Simulation summary

We ran r2SCAN+D3(BJ) on TiPtSe2Te2 [Pm] and found that its DOS near E_F (about ±0.4 eV) is 0.256 states/eV per atom.